Relaxed structures from a DFT study of Ti on Si's site at the threading edge (a-type) dislocation in SiC (P63mc)

They can include metastable forms and reference structures, such as a clean host or a free molecule. Learned potentials proposed many of the starting structures, and made any amorphous part.

The defect in the dipole's cell (C240Si239Ti, charge -2), relaxed in r2SCAN:
480
Lattice="13.9724 -16.1839 0.0157 16.7774 16.1839 -0.0009 0 0 10.0766" pbc="T T T"
Si 19.755 -5.719 0.013
Si 3.008 -3.277 0.006
Si 8.903 -3.332 0.009
Si 11.854 -3.197 0.009
Si 14.901 -3.139 0.009
Si 18.037 -3.038 0.014
Si 21.31 -2.875 0.016
Si 9.948 -0.522 0.006
Si 16.027 -0.381 0.009
Si 26.503 -0.405 0.015
Si 23.361 -0.294 0.045
Si 4.053 2.112 0.009
Si 7.652 2.102 0.021
Si 22.563 2.517 0.021
Si 21.186 5.171 0.013
Si 16.812 13.041 0
Si 4.805 -0.776 0.076
Si 7.11 -0.803 0.111
Si 19.153 -0.259 0.128
C 14.851 -13.965 1.898
C 10.43 -11.253 1.889
C 13.498 -11.275 1.897
C 16.632 -11.308 1.906
C 8.995 -8.601 1.885
C 12.037 -8.607 1.893
C 15.117 -8.587 1.9
C 18.236 -8.553 1.905
C 21.333 -8.525 1.908
C 7.482 -6.016 1.878
C 10.5 -5.966 1.888
C 13.527 -5.906 1.896
C 16.614 -5.84 1.901
C 19.761 -5.699 1.912
C 22.889 -5.718 1.906
C 5.955 -3.48 1.85
C 8.902 -3.366 1.886
C 3.023 -3.272 1.888
C 11.845 -3.226 1.897
C 14.876 -3.167 1.9
C 18 -3.05 1.905
C 24.626 -3.076 1.905
C 21.371 -2.83 1.904
C 7.285 -0.76 1.938
C 4.673 -0.688 1.926
C 1.84 -0.496 1.874
C 10.021 -0.544 1.885
C 12.947 -0.455 1.889
C 15.925 -0.392 1.888
C 26.567 -0.417 1.901
C 29.605 -0.447 1.897
C 23.54 -0.319 1.907
C 4.112 2.098 1.895
C 7.508 2.061 1.903
C 10.775 2.219 1.892
C 28.523 2.249 1.891
C 13.875 2.3 1.88
C 25.51 2.307 1.881
C 16.842 2.397 1.859
C 19.763 2.517 1.852
C 22.592 2.465 1.88
C 5.822 4.823 1.892
C 8.977 4.895 1.899
C 12.102 4.98 1.889
C 15.159 5.035 1.88
C 24.19 5.015 1.882
C 18.167 5.085 1.876
C 21.184 5.114 1.881
C 22.722 7.637 1.879
C 10.466 7.687 1.891
C 13.565 7.699 1.886
C 16.616 7.707 1.882
C 19.653 7.679 1.88
C 21.2 10.207 1.876
C 18.179 10.322 1.883
C 12.058 10.389 1.887
C 15.142 10.372 1.885
C 16.822 13.026 1.887
C 13.771 13.058 1.888
C 18.866 -0.157 1.95
Si 13.214 -14.862 2.526
Si 11.92 -12.164 2.524
Si 15.021 -12.182 2.522
Si 10.498 -9.497 2.524
Si 13.566 -9.493 2.525
Si 16.675 -9.484 2.525
Si 19.792 -9.494 2.524
Si 8.998 -6.868 2.524
Si 5.946 -6.833 2.523
Si 12.029 -6.839 2.525
Si 15.096 -6.78 2.526
Si 18.218 -6.689 2.527
Si 21.323 -6.647 2.528
Si 4.448 -4.26 2.516
Si 7.453 -4.301 2.516
Si 10.419 -4.214 2.523
Si 13.411 -4.116 2.526
Si 16.509 -4.022 2.53
Si 26.135 -4.005 2.532
Si 22.942 -3.855 2.535
Si 19.72 -3.779 2.538
Si 5.971 -1.78 2.511
Si 8.721 -1.619 2.521
Si 3.19 -1.51 2.533
Si 11.561 -1.437 2.521
Si 14.539 -1.372 2.523
Si 24.935 -1.3 2.535
Si 28.016 -1.348 2.53
Si 17.6 -1.249 2.543
Si 5.724 0.968 2.468
Si 9.292 1.183 2.504
Si 2.375 1.254 2.503
Si 12.443 1.32 2.512
Si 15.474 1.382 2.512
Si 23.946 1.444 2.521
Si 26.93 1.352 2.527
Si 18.387 1.526 2.504
Si 4.214 3.918 2.498
Si 7.424 3.902 2.498
Si 10.595 4.024 2.508
Si 13.685 4.086 2.512
Si 16.702 4.145 2.511
Si 25.647 4.066 2.521
Si 19.695 4.226 2.521
Si 22.649 4.179 2.529
Si 8.928 6.737 2.513
Si 24.228 6.744 2.523
Si 12.033 6.784 2.514
Si 15.102 6.802 2.516
Si 18.134 6.817 2.519
Si 21.181 6.821 2.525
Si 19.666 9.4 2.522
Si 10.47 9.518 2.515
Si 13.586 9.483 2.516
Si 16.642 9.46 2.519
Si 15.258 12.142 2.518
Si 18.268 12.07 2.521
Si 17.068 14.801 2.515
Si 21.768 -0.895 2.588
Si 21.141 1.479 2.564
C 5.957 -1.866 4.329
C 13.257 -14.867 4.426
C 11.94 -12.172 4.42
C 15.037 -12.186 4.423
C 10.505 -9.507 4.416
C 13.573 -9.501 4.421
C 16.678 -9.49 4.427
C 19.793 -9.512 4.433
C 9.001 -6.879 4.408
C 12.028 -6.852 4.417
C 5.945 -6.836 4.404
C 15.091 -6.789 4.426
C 18.217 -6.705 4.434
C 21.326 -6.67 4.436
C 4.444 -4.284 4.389
C 7.455 -4.33 4.393
C 10.416 -4.241 4.406
C 13.389 -4.131 4.421
C 16.49 -4.036 4.434
C 26.161 -4.01 4.434
C 22.976 -3.921 4.446
C 19.726 -3.81 4.446
C 8.754 -1.697 4.402
C 3.233 -1.53 4.408
C 11.53 -1.463 4.417
C 14.516 -1.387 4.42
C 28.049 -1.357 4.426
C 17.591 -1.269 4.407
C 24.936 -1.303 4.429
C 5.656 1.052 4.414
C 9.261 1.179 4.421
C 2.408 1.258 4.415
C 12.385 1.309 4.417
C 26.965 1.344 4.421
C 15.414 1.369 4.411
C 23.954 1.418 4.411
C 18.325 1.594 4.383
C 21.057 1.599 4.408
C 4.215 3.926 4.409
C 7.413 3.873 4.413
C 10.579 4.011 4.413
C 13.661 4.073 4.412
C 25.659 4.053 4.415
C 16.673 4.152 4.408
C 22.653 4.184 4.407
C 19.661 4.3 4.398
C 8.922 6.718 4.417
C 24.232 6.743 4.409
C 12.029 6.771 4.415
C 15.093 6.801 4.41
C 18.118 6.837 4.403
C 21.181 6.835 4.402
C 19.663 9.398 4.4
C 10.482 9.493 4.42
C 13.594 9.478 4.414
C 16.645 9.464 4.407
C 15.283 12.138 4.41
C 18.286 12.064 4.401
C 17.113 14.788 4.412
C 21.715 -1.139 4.45
Ti 19.425 -0.172 4.778
Si 14.873 -13.972 5.045
Si 10.432 -11.27 5.044
Si 13.507 -11.284 5.043
Si 16.636 -11.311 5.038
Si 8.994 -8.615 5.044
Si 12.038 -8.617 5.044
Si 15.118 -8.59 5.043
Si 18.237 -8.559 5.043
Si 21.333 -8.533 5.045
Si 7.479 -6.035 5.043
Si 10.496 -5.984 5.044
Si 13.52 -5.911 5.044
Si 16.612 -5.837 5.047
Si 19.76 -5.704 5.042
Si 22.906 -5.741 5.047
Si 5.953 -3.524 5.047
Si 8.897 -3.422 5.049
Si 3.047 -3.286 5.035
Si 11.825 -3.24 5.042
Si 14.857 -3.162 5.041
Si 21.42 -2.89 5.048
Si 4.79 -0.703 5.001
Si 12.921 -0.472 5.044
Si 15.976 -0.406 5.029
Si 26.571 -0.425 5.045
Si 23.412 -0.335 5.022
Si 7.505 2.02 5.037
Si 4.108 2.112 5.019
Si 10.759 2.209 5.036
Si 28.54 2.235 5.046
Si 13.857 2.275 5.037
Si 25.494 2.278 5.046
Si 16.828 2.372 5.039
Si 22.536 2.414 5.027
Si 19.707 2.565 5.025
Si 5.822 4.813 5.028
Si 8.972 4.872 5.025
Si 12.097 4.963 5.031
Si 15.149 5.021 5.035
Si 24.183 4.996 5.042
Si 18.144 5.096 5.036
Si 21.176 5.104 5.034
Si 22.718 7.627 5.041
Si 10.47 7.67 5.031
Si 13.565 7.691 5.035
Si 16.611 7.707 5.036
Si 19.649 7.671 5.038
Si 21.197 10.192 5.04
Si 18.187 10.316 5.036
Si 12.067 10.387 5.035
Si 15.151 10.369 5.036
Si 16.85 13.019 5.036
Si 13.796 13.057 5.034
Si 24.639 -3.068 5.05
Si 17.99 -3.007 5.05
Si 7.269 -1.02 5.097
Si 9.967 -0.562 5.063
Si 1.911 -0.505 5.056
Si 29.647 -0.455 5.053
C 14.865 -13.967 6.94
C 10.437 -11.251 6.93
C 13.503 -11.271 6.933
C 16.628 -11.304 6.934
C 9.004 -8.584 6.925
C 12.039 -8.598 6.931
C 15.116 -8.585 6.937
C 18.236 -8.569 6.943
C 21.334 -8.539 6.944
C 7.485 -6.002 6.918
C 10.494 -5.949 6.926
C 13.521 -5.897 6.934
C 16.614 -5.844 6.944
C 19.753 -5.729 6.945
C 5.954 -3.501 6.908
C 8.871 -3.35 6.915
C 3.041 -3.282 6.905
C 11.815 -3.218 6.927
C 14.861 -3.163 6.934
C 24.603 -3.062 6.949
C 5.131 -0.785 6.875
C 6.772 -0.808 6.889
C 2.036 -0.51 6.938
C 9.808 -0.547 6.94
C 12.875 -0.464 6.931
C 29.679 -0.452 6.94
C 15.922 -0.415 6.922
C 26.598 -0.421 6.936
C 18.969 -0.335 6.86
C 23.542 -0.337 6.914
C 4.108 2.115 6.924
C 7.587 2.092 6.934
C 10.797 2.231 6.932
C 28.54 2.246 6.935
C 13.878 2.292 6.927
C 25.514 2.298 6.931
C 16.871 2.353 6.926
C 22.623 2.536 6.898
C 19.74 2.579 6.907
C 5.831 4.803 6.93
C 8.995 4.906 6.921
C 12.11 4.986 6.924
C 15.165 5.03 6.923
C 24.204 5.047 6.922
C 18.157 5.113 6.917
C 21.182 5.166 6.905
C 10.47 7.687 6.928
C 13.568 7.705 6.926
C 16.614 7.723 6.92
C 19.648 7.704 6.914
C 22.725 7.665 6.918
C 21.197 10.218 6.914
C 18.183 10.334 6.916
C 12.057 10.399 6.93
C 15.147 10.384 6.924
C 16.848 13.031 6.92
C 13.781 13.066 6.924
C 22.883 -5.729 6.95
C 18.001 -3.065 6.951
C 21.321 -2.875 6.962
Si 4.579 -2.495 7.546
Si 17.352 0.565 7.529
Si 20.109 0.877 7.549
Si 13.352 -13.05 7.566
Si 16.521 -13.108 7.567
Si 11.985 -10.372 7.564
Si 15.081 -10.387 7.563
Si 18.229 -10.422 7.565
Si 8.957 -10.323 7.565
Si 7.487 -7.72 7.564
Si 10.519 -7.706 7.564
Si 13.566 -7.688 7.564
Si 16.662 -7.661 7.565
Si 19.778 -7.593 7.565
Si 22.878 -7.574 7.568
Si 5.956 -5.187 7.564
Si 8.962 -5.098 7.568
Si 11.968 -5.003 7.563
Si 15.025 -4.957 7.563
Si 18.135 -4.869 7.565
Si 24.489 -4.857 7.568
Si 21.314 -4.751 7.571
Si 7.342 -2.547 7.569
Si 10.249 -2.329 7.564
Si 13.263 -2.253 7.56
Si 16.338 -2.19 7.561
Si 26.252 -2.191 7.568
Si 23.07 -2.075 7.574
Si 19.512 -2.043 7.564
Si 3.756 0.341 7.565
Si 8.092 0.338 7.584
Si 0.558 0.445 7.558
Si 11.243 0.453 7.566
Si 14.317 0.509 7.557
Si 25.145 0.531 7.562
Si 28.203 0.476 7.568
Si 22.321 0.843 7.564
Si 5.842 2.932 7.567
Si 9.131 3.096 7.555
Si 12.288 3.192 7.556
Si 15.333 3.245 7.557
Si 27.064 3.166 7.564
Si 24.115 3.311 7.561
Si 18.255 3.374 7.562
Si 21.19 3.465 7.558
Si 7.391 5.785 7.551
Si 10.525 5.867 7.552
Si 13.62 5.915 7.554
Si 22.711 5.945 7.563
Si 16.646 5.966 7.558
Si 19.659 5.981 7.56
Si 21.188 8.502 7.56
Si 12.023 8.6 7.554
Si 15.1 8.61 7.556
Si 18.144 8.586 7.557
Si 19.728 11.154 7.556
Si 13.634 11.287 7.554
Si 16.704 11.26 7.555
Si 18.423 13.9 7.555
Si 15.379 13.959 7.553
C 8.95 -10.314 9.448
C 7.491 -7.701 9.444
C 5.961 -5.154 9.436
C 4.522 -2.481 9.429
C 7.398 -2.505 9.436
C 3.568 0.369 9.434
C 8.282 0.377 9.441
C 11.34 0.477 9.448
C 14.387 0.533 9.448
C 17.453 0.603 9.438
C 15.366 3.272 9.439
C 24.093 3.317 9.436
C 18.3 3.383 9.429
C 21.204 3.514 9.423
C 13.63 5.93 9.449
C 16.659 5.975 9.443
C 19.665 6.004 9.439
C 22.719 5.967 9.44
C 21.195 8.518 9.442
C 15.099 8.618 9.449
C 18.141 8.597 9.445
C 19.715 11.162 9.446
C 16.69 11.271 9.449
C 18.375 13.912 9.446
C 15.337 13.967 9.449
C 14.439 -15.725 9.458
C 16.495 -13.099 9.47
C 13.322 -13.038 9.461
C 11.976 -10.361 9.457
C 15.072 -10.38 9.465
C 18.229 -10.425 9.472
C 10.521 -7.697 9.453
C 13.567 -7.678 9.461
C 16.664 -7.66 9.467
C 19.776 -7.59 9.473
C 22.877 -7.572 9.473
C 8.978 -5.079 9.451
C 11.981 -4.988 9.459
C 15.039 -4.949 9.463
C 18.145 -4.869 9.468
C 24.479 -4.854 9.469
C 21.313 -4.759 9.479
C 10.295 -2.305 9.454
C 13.306 -2.238 9.459
C 16.38 -2.182 9.465
C 26.214 -2.185 9.468
C 19.572 -2.057 9.498
C 23.032 -2.081 9.477
C 25.042 0.55 9.458
C 28.133 0.488 9.46
C 22.044 0.841 9.456
C 20.412 0.867 9.452
C 5.844 2.891 9.464
C 9.158 3.114 9.463
C 12.32 3.212 9.453
C 27.038 3.183 9.45
C 7.39 5.784 9.458
C 10.532 5.879 9.456
C 12.021 8.608 9.452
C 13.62 11.294 9.451
Si 14.816 -13.961 10.084
Si 13.483 -11.264 10.083
Si 16.614 -11.298 10.085
Si 10.416 -11.243 10.082
Si 8.995 -8.58 10.083
Si 12.034 -8.591 10.082
Si 15.114 -8.575 10.082
Si 18.236 -8.559 10.083
Si 21.333 -8.526 10.086
Si 7.484 -5.983 10.082
Si 10.503 -5.941 10.083
Si 13.534 -5.882 10.082
Si 16.626 -5.827 10.082
Si 22.877 -5.716 10.086
Si 5.953 -3.439 10.065
Si 24.572 -3.044 10.089
Si 1.906 -0.498 10.068
Si 12.966 -0.443 10.082
Si 29.597 -0.442 10.087
Si 10.855 2.244 10.077
Si 13.942 2.306 10.071
Si 25.461 2.309 10.079
Si 28.489 2.253 10.083
Si 16.94 2.364 10.063
Si 19.822 2.544 10.079
Si 5.832 4.805 10.068
Si 9.011 4.92 10.075
Si 12.133 4.998 10.073
Si 15.19 5.037 10.072
Si 24.182 5.039 10.083
Si 18.188 5.102 10.079
Si 10.475 7.699 10.071
Si 13.572 7.712 10.072
Si 16.621 7.72 10.076
Si 19.653 7.709 10.081
Si 22.726 7.669 10.081
Si 21.201 10.235 10.079
Si 18.173 10.334 10.078
Si 12.044 10.409 10.071
Si 15.135 10.388 10.074
Si 13.746 13.077 10.075

The defect in the dipole's cell (C240Si239Ti, charge -2), relaxed in r2SCAN:
480
Lattice="13.9724 -16.1839 0.0157 16.7774 16.1839 -0.0009 0 0 10.0766" pbc="T T T"
Si 7.484 -5.968 0.009
Si 10.505 -5.935 0.008
Si 3.007 -3.266 0.01
Si 8.905 -3.332 0.018
Si 11.853 -3.199 0.009
Si 24.55 -3.042 0.018
Si 21.295 -2.924 0.032
Si 9.954 -0.527 0.01
Si 16.033 -0.393 0.01
Si 26.484 -0.399 0.021
Si 4.036 2.108 0.001
Si 7.655 2.082 0.028
Si 18.169 10.348 0.002
Si 21.2 10.252 0.006
Si 16.804 13.048 0.001
Si 13.73 13.082 -0.001
Si 4.814 -0.771 0.077
Si 7.125 -0.811 0.12
Si 19.177 -0.266 0.087
Si 23.322 -0.278 0.075
C 19.741 2.588 1.833
C 22.642 2.56 1.843
C 14.829 -13.964 1.896
C 13.491 -11.272 1.896
C 16.618 -11.312 1.904
C 10.432 -11.238 1.888
C 9.003 -8.578 1.884
C 12.039 -8.601 1.892
C 15.113 -8.591 1.899
C 18.227 -8.58 1.904
C 21.331 -8.552 1.906
C 7.483 -6 1.881
C 10.508 -5.96 1.889
C 13.531 -5.906 1.895
C 16.614 -5.855 1.898
C 19.74 -5.76 1.91
C 22.884 -5.75 1.908
C 5.956 -3.457 1.866
C 8.917 -3.369 1.89
C 3.018 -3.259 1.891
C 11.858 -3.227 1.897
C 14.887 -3.172 1.897
C 18.008 -3.074 1.902
C 24.58 -3.063 1.91
C 21.297 -2.986 1.903
C 7.32 -0.772 1.933
C 4.679 -0.675 1.925
C 10.049 -0.552 1.885
C 1.83 -0.492 1.876
C 12.984 -0.462 1.888
C 15.994 -0.405 1.896
C 26.52 -0.408 1.907
C 29.582 -0.444 1.899
C 23.432 -0.241 1.936
C 4.076 2.108 1.884
C 7.505 2.053 1.906
C 10.793 2.212 1.882
C 13.9 2.293 1.881
C 25.506 2.334 1.882
C 28.51 2.256 1.891
C 16.882 2.38 1.866
C 5.816 4.805 1.891
C 8.98 4.878 1.899
C 12.111 4.971 1.888
C 15.169 5.031 1.881
C 18.161 5.114 1.872
C 21.185 5.148 1.876
C 24.209 5.06 1.876
C 10.467 7.671 1.891
C 13.563 7.699 1.886
C 16.61 7.721 1.881
C 19.649 7.701 1.879
C 22.723 7.66 1.879
C 21.197 10.227 1.879
C 18.172 10.336 1.884
C 12.044 10.393 1.889
C 15.131 10.38 1.885
C 16.809 13.033 1.888
C 13.748 13.065 1.889
C 19.041 -0.198 1.953
Si 13.198 -14.859 2.526
Si 11.915 -12.158 2.524
Si 15.009 -12.184 2.522
Si 10.5 -9.482 2.524
Si 13.562 -9.493 2.525
Si 16.665 -9.498 2.524
Si 19.787 -9.522 2.524
Si 5.946 -6.808 2.525
Si 9.001 -6.846 2.526
Si 12.03 -6.835 2.526
Si 15.092 -6.789 2.524
Si 18.208 -6.731 2.525
Si 21.318 -6.686 2.527
Si 7.455 -4.282 2.525
Si 4.451 -4.236 2.525
Si 10.425 -4.211 2.53
Si 13.412 -4.12 2.524
Si 16.507 -4.043 2.523
Si 26.107 -3.992 2.533
Si 19.715 -3.875 2.527
Si 22.899 -3.885 2.536
Si 5.992 -1.747 2.537
Si 8.742 -1.625 2.54
Si 3.194 -1.496 2.538
Si 11.582 -1.441 2.521
Si 14.57 -1.381 2.516
Si 17.678 -1.274 2.515
Si 24.844 -1.27 2.538
Si 27.983 -1.341 2.531
Si 5.638 0.996 2.483
Si 9.308 1.168 2.505
Si 2.349 1.259 2.506
Si 12.457 1.313 2.51
Si 15.498 1.378 2.51
Si 26.916 1.363 2.525
Si 18.443 1.509 2.49
Si 23.94 1.473 2.513
Si 21.181 1.728 2.537
Si 4.198 3.916 2.5
Si 7.421 3.878 2.509
Si 10.6 4.012 2.507
Si 13.693 4.083 2.511
Si 16.715 4.148 2.508
Si 25.653 4.089 2.519
Si 19.687 4.281 2.514
Si 22.674 4.252 2.52
Si 8.928 6.713 2.513
Si 12.035 6.776 2.514
Si 15.103 6.807 2.515
Si 18.129 6.844 2.517
Si 24.239 6.782 2.521
Si 21.181 6.855 2.522
Si 19.664 9.424 2.523
Si 10.465 9.501 2.514
Si 13.578 9.489 2.516
Si 16.635 9.476 2.519
Si 18.264 12.086 2.523
Si 15.244 12.153 2.518
Si 17.055 14.808 2.516
Ti 21.347 -0.891 2.671
C 21.155 1.721 4.328
C 13.239 -14.864 4.425
C 11.935 -12.167 4.42
C 15.024 -12.185 4.422
C 10.504 -9.494 4.416
C 13.569 -9.5 4.421
C 16.668 -9.495 4.426
C 19.79 -9.534 4.432
C 9.001 -6.861 4.409
C 12.028 -6.85 4.417
C 5.943 -6.819 4.405
C 15.087 -6.797 4.424
C 18.21 -6.73 4.433
C 21.321 -6.696 4.436
C 4.453 -4.256 4.395
C 7.456 -4.314 4.398
C 10.423 -4.242 4.412
C 13.394 -4.138 4.419
C 16.49 -4.054 4.429
C 26.145 -4.011 4.436
C 19.717 -3.853 4.444
C 5.998 -1.808 4.353
C 8.774 -1.711 4.41
C 3.234 -1.518 4.411
C 11.552 -1.473 4.414
C 14.521 -1.407 4.413
C 28.038 -1.356 4.426
C 17.594 -1.31 4.407
C 24.935 -1.304 4.429
C 5.526 1.082 4.405
C 9.337 1.188 4.403
C 2.368 1.266 4.415
C 12.418 1.303 4.415
C 15.438 1.366 4.412
C 23.982 1.436 4.409
C 26.965 1.35 4.42
C 18.348 1.541 4.395
C 7.409 3.829 4.417
C 4.193 3.932 4.409
C 10.591 4.007 4.411
C 13.673 4.07 4.412
C 16.69 4.143 4.407
C 25.664 4.071 4.415
C 22.679 4.234 4.399
C 19.668 4.276 4.394
C 8.921 6.696 4.416
C 12.033 6.766 4.414
C 15.098 6.799 4.41
C 18.124 6.84 4.402
C 21.178 6.846 4.399
C 24.238 6.773 4.407
C 19.664 9.415 4.401
C 10.477 9.479 4.42
C 13.589 9.478 4.414
C 16.642 9.468 4.407
C 15.272 12.141 4.411
C 18.282 12.075 4.403
C 17.103 14.792 4.412
C 22.961 -3.943 4.45
C 21.82 -1.205 4.504
Si 14.851 -13.971 5.045
Si 10.437 -11.256 5.044
Si 13.503 -11.282 5.043
Si 16.626 -11.313 5.038
Si 8.999 -8.591 5.045
Si 12.039 -8.612 5.044
Si 15.114 -8.596 5.042
Si 18.234 -8.585 5.043
Si 21.33 -8.562 5.043
Si 7.477 -6.013 5.046
Si 10.499 -5.974 5.046
Si 13.52 -5.917 5.043
Si 16.609 -5.86 5.044
Si 22.899 -5.766 5.047
Si 19.754 -5.746 5.044
Si 5.967 -3.47 5.05
Si 3.048 -3.269 5.037
Si 11.827 -3.244 5.043
Si 14.857 -3.183 5.042
Si 17.997 -3.078 5.047
Si 4.797 -0.679 5.008
Si 12.917 -0.474 5.045
Si 15.911 -0.401 5.043
Si 26.57 -0.42 5.045
Si 23.458 -0.319 5.028
Si 18.823 -0.125 5.043
Si 7.506 1.879 5.03
Si 4.061 2.12 5.015
Si 10.781 2.206 5.026
Si 28.535 2.241 5.046
Si 13.864 2.276 5.038
Si 25.515 2.295 5.047
Si 16.831 2.381 5.047
Si 19.746 2.537 5.026
Si 22.614 2.477 5.023
Si 5.823 4.778 5.025
Si 8.96 4.836 5.021
Si 12.097 4.96 5.03
Si 15.154 5.021 5.035
Si 24.204 5.036 5.042
Si 18.156 5.101 5.037
Si 21.182 5.119 5.028
Si 22.719 7.647 5.041
Si 10.465 7.653 5.03
Si 13.563 7.69 5.034
Si 16.613 7.713 5.036
Si 19.651 7.691 5.037
Si 21.201 10.221 5.042
Si 18.185 10.33 5.037
Si 12.058 10.382 5.035
Si 15.145 10.374 5.036
Si 16.843 13.026 5.037
Si 13.784 13.059 5.034
Si 8.9 -3.405 5.053
Si 24.622 -3.074 5.051
Si 21.408 -2.941 5.066
Si 7.322 -0.875 5.1
Si 9.979 -0.569 5.053
Si 1.907 -0.499 5.055
Si 29.639 -0.452 5.053
C 14.85 -13.967 6.939
C 13.498 -11.27 6.933
C 16.619 -11.31 6.934
C 10.437 -11.241 6.93
C 9.005 -8.57 6.924
C 12.038 -8.594 6.931
C 15.113 -8.589 6.936
C 18.232 -8.587 6.942
C 21.332 -8.56 6.944
C 7.483 -5.992 6.92
C 10.495 -5.943 6.928
C 13.522 -5.899 6.934
C 16.613 -5.856 6.941
C 19.748 -5.757 6.944
C 22.876 -5.745 6.95
C 5.947 -3.496 6.911
C 3.033 -3.277 6.909
C 8.866 -3.348 6.923
C 11.818 -3.22 6.928
C 14.865 -3.17 6.933
C 18.005 -3.079 6.945
C 5.117 -0.788 6.891
C 6.763 -0.837 6.941
C 9.813 -0.553 6.938
C 2.022 -0.508 6.938
C 12.883 -0.47 6.931
C 15.924 -0.416 6.928
C 26.589 -0.417 6.937
C 29.666 -0.449 6.941
C 18.957 -0.317 6.882
C 23.549 -0.329 6.92
C 4.086 2.114 6.925
C 7.586 2.066 6.934
C 10.81 2.224 6.927
C 28.533 2.25 6.935
C 13.891 2.289 6.929
C 25.519 2.308 6.932
C 16.879 2.358 6.929
C 19.751 2.577 6.894
C 22.636 2.556 6.891
C 5.827 4.784 6.928
C 8.995 4.886 6.919
C 12.116 4.981 6.923
C 15.171 5.03 6.923
C 18.162 5.119 6.914
C 24.209 5.067 6.919
C 21.183 5.179 6.897
C 10.469 7.674 6.927
C 13.567 7.704 6.925
C 16.613 7.728 6.92
C 19.646 7.715 6.913
C 22.723 7.678 6.916
C 21.193 10.229 6.916
C 18.177 10.341 6.917
C 12.047 10.396 6.93
C 15.14 10.387 6.924
C 16.837 13.036 6.921
C 13.767 13.068 6.925
C 24.584 -3.063 6.953
C 21.301 -2.893 6.972
Si 20.124 0.892 7.549
Si 9.123 3.072 7.546
Si 21.2 3.482 7.545
Si 7.388 5.758 7.548
Si 10.52 5.851 7.55
Si 16.511 -13.114 7.566
Si 13.346 -13.048 7.566
Si 11.987 -10.365 7.564
Si 15.077 -10.391 7.563
Si 18.227 -10.443 7.562
Si 8.964 -10.305 7.565
Si 7.488 -7.704 7.565
Si 10.521 -7.696 7.566
Si 13.566 -7.689 7.564
Si 16.661 -7.677 7.563
Si 19.775 -7.623 7.564
Si 5.954 -5.172 7.566
Si 8.961 -5.087 7.57
Si 11.968 -5.001 7.563
Si 15.025 -4.968 7.562
Si 18.135 -4.895 7.564
Si 24.478 -4.863 7.57
Si 21.306 -4.786 7.574
Si 4.575 -2.488 7.55
Si 7.331 -2.535 7.578
Si 10.243 -2.329 7.564
Si 13.26 -2.259 7.56
Si 16.337 -2.205 7.562
Si 26.239 -2.188 7.57
Si 19.519 -2.079 7.561
Si 23.059 -2.073 7.583
Si 3.75 0.336 7.565
Si 8.07 0.319 7.593
Si 0.549 0.446 7.558
Si 11.237 0.446 7.564
Si 14.306 0.508 7.565
Si 25.149 0.542 7.574
Si 28.195 0.481 7.57
Si 17.315 0.589 7.57
Si 22.338 0.859 7.552
Si 5.84 2.908 7.557
Si 12.288 3.186 7.555
Si 27.067 3.178 7.567
Si 15.332 3.252 7.562
Si 24.132 3.334 7.557
Si 18.264 3.386 7.555
Si 13.618 5.915 7.554
Si 16.646 5.975 7.557
Si 19.662 5.998 7.557
Si 22.716 5.963 7.56
Si 21.188 8.519 7.56
Si 8.901 8.589 7.553
Si 12.016 8.595 7.554
Si 15.095 8.615 7.555
Si 18.141 8.598 7.557
Si 19.724 11.166 7.558
Si 13.625 11.289 7.555
Si 16.698 11.267 7.556
Si 18.417 13.905 7.556
Si 15.369 13.962 7.554
C 8.956 -10.296 9.445
C 7.492 -7.689 9.445
C 5.959 -5.145 9.441
C 4.521 -2.477 9.436
C 7.404 -2.515 9.447
C 3.56 0.366 9.436
C 8.3 0.368 9.45
C 11.355 0.47 9.447
C 20.413 0.889 9.437
C 22.041 0.872 9.439
C 15.375 3.271 9.444
C 24.105 3.344 9.424
C 18.3 3.394 9.419
C 21.204 3.535 9.409
C 13.633 5.928 9.449
C 16.658 5.983 9.441
C 19.664 6.019 9.436
C 22.72 5.984 9.437
C 21.192 8.531 9.442
C 15.094 8.623 9.448
C 18.137 8.607 9.444
C 19.71 11.171 9.448
C 16.681 11.277 9.45
C 18.367 13.916 9.448
C 15.322 13.97 9.45
C 14.426 -15.725 9.46
C 16.477 -13.101 9.467
C 13.311 -13.036 9.46
C 11.976 -10.355 9.456
C 15.067 -10.382 9.464
C 18.224 -10.442 9.47
C 10.525 -7.689 9.453
C 13.569 -7.678 9.46
C 16.664 -7.671 9.466
C 19.772 -7.617 9.47
C 22.875 -7.592 9.473
C 8.982 -5.078 9.453
C 11.987 -4.987 9.458
C 15.043 -4.955 9.461
C 18.146 -4.884 9.467
C 24.464 -4.856 9.472
C 21.304 -4.794 9.471
C 10.302 -2.308 9.455
C 13.313 -2.242 9.457
C 16.385 -2.189 9.462
C 26.193 -2.181 9.471
C 19.566 -2.064 9.482
C 23.002 -2.077 9.492
C 14.402 0.526 9.454
C 28.117 0.493 9.463
C 17.462 0.6 9.455
C 25.025 0.562 9.467
C 5.838 2.876 9.46
C 9.164 3.098 9.459
C 12.332 3.206 9.451
C 27.035 3.194 9.451
C 7.389 5.763 9.457
C 10.534 5.865 9.455
C 12.016 8.605 9.453
C 13.608 11.297 9.451
Si 14.804 -13.961 10.084
Si 13.479 -11.263 10.083
Si 16.605 -11.307 10.084
Si 10.418 -11.231 10.082
Si 8.999 -8.562 10.083
Si 12.035 -8.586 10.082
Si 15.11 -8.581 10.082
Si 18.231 -8.584 10.082
Si 21.332 -8.554 10.085
Si 13.532 -5.885 10.082
Si 16.624 -5.843 10.081
Si 19.75 -5.757 10.088
Si 22.872 -5.74 10.089
Si 5.956 -3.428 10.079
Si 14.9 -3.149 10.082
Si 18.037 -3.057 10.083
Si 1.901 -0.494 10.07
Si 12.97 -0.449 10.08
Si 29.585 -0.438 10.089
Si 10.861 2.236 10.072
Si 13.947 2.304 10.073
Si 25.462 2.325 10.082
Si 28.483 2.259 10.084
Si 16.947 2.373 10.068
Si 19.822 2.57 10.06
Si 22.58 2.552 10.068
Si 5.829 4.78 10.068
Si 9.012 4.9 10.075
Si 12.135 4.991 10.072
Si 15.192 5.042 10.072
Si 18.188 5.12 10.073
Si 24.192 5.066 10.078
Si 21.189 5.196 10.083
Si 10.473 7.683 10.072
Si 13.569 7.713 10.072
Si 16.618 7.732 10.075
Si 19.651 7.728 10.079
Si 22.727 7.689 10.081
Si 12.035 10.409 10.072
Si 15.128 10.396 10.074
